r2SCAN+rVV10 predicts that a Ba3AlP3(001) slab in Cmce has a surface energy of 0.48 J/m^2.

r²SCAN gives a HfMoO4(20-1) slab in C2/m a surface energy of 0.98 J/m^2.